Simulation summary

At the RPA, on RPBE's structures level, the (10-11) surface of BaPd2Au3 (space group P6/mmm) shows an adsorption energy of OH in the RPA of -0.44 eV.

At the RPA, on RPBE's structures level, the SnPd6Sc (101) surface (space group No. 123) shows an adsorption energy of OH in the RPA of -1.28 eV.

At the RPA, on RPBE's structures level, the (110) surface of PtPbBi (space group P2/m) shows an adsorption energy of OH in the RPA of 0.08 eV, an adsorption energy of O in the RPA of 0.84 eV and an adsorption energy of O less that of OH in the RPA of 0.76 eV.

At the RPA, on RPBE's structures level, the SnTa6Sb (100) surface (space group No. 200) (sites: 1) shows an adsorption energy of OH in the RPA of -1.87 eV.

At the RPA, on RPBE's structures level, the B2 nickel monoaluminide (110) surface (space group No. 221) shows an adsorption energy of OH in the RPA of -0.58 eV.

At the RPA, on RPBE's structures level, the Bi2SnPt3 (100) surface (space group No. 63) shows an adsorption energy of OH in the RPA of 0.87 eV, an adsorption energy of O in the RPA of 2.02 eV and an adsorption energy of O less that of OH in the RPA of 1.15 eV.

At the RPA, on RPBE's structures level, the (10-14) surface of TiVC2 (space group R-3m) (sites: 1) shows an adsorption energy of OH in the RPA of 0.05 eV.

At the RPA, on RPBE's structures level, the (001) surface of AgSb2As (space group P4mm) shows an adsorption energy of OH in the RPA of 0.41 eV.

At the RPA, on RPBE's structures level, the φ-In2Ag (110) surface (space group No. 140) (remark: relaxed again to a volume 9% larger than its try's) shows an adsorption energy of OH in the RPA of -0.08 eV.

At the RPA, on RPBE's structures level, the (100) surface of FeB-type YNi (space group Pnma) shows an adsorption energy of OH in the RPA of -2.27 eV.

At the RPA, on RPBE's structures level, the Zr2HfSb (110) surface (space group No. 82) (sites: 1) shows an adsorption energy of OH in the RPA of -2.30 eV.

At the RPA, on RPBE's structures level, the Al3Ta5C (10-10) surface (space group No. 193) (sites: 1) shows an adsorption energy of OH in the RPA of -1.48 eV.

At the RPA, on RPBE's structures level, the (100) surface of RhBi2 (space group P-1) shows an adsorption energy of OH in the RPA of 0.92 eV.

At the RPA, on RPBE's structures level, the RhHo2Ge2 (001) surface (space group No. 12) shows an adsorption energy of OH in the RPA of -1.97 eV, an adsorption energy of O in the RPA of -1.96 eV and an adsorption energy of O less that of OH in the RPA of 0.01 eV.

At the RPA, on RPBE's structures level, the Bi2SnPd6 (001) surface (space group No. 107) shows an adsorption energy of OH in the RPA of 0.99 eV, an adsorption energy of O in the RPA of 2.03 eV and an adsorption energy of O less that of OH in the RPA of 1.04 eV.

At the RPA, on RPBE's structures level, the Al3Pd4La2 (010) surface (space group No. 64) shows an adsorption energy of OH in the RPA of -2.20 eV.